Calculated properties

According to CCSD(T)//ωB97X-D3(BJ), fragmentation of the vapor-phase THF complex AlBr₃(C4H8O) on electron capture into a AlBr₃⁻ ion and a THF molecule (thf: tetrahydrofuran) (remark: not checked against measurements) has a thermochemical threshold energy at 0 K of 0.07 eV.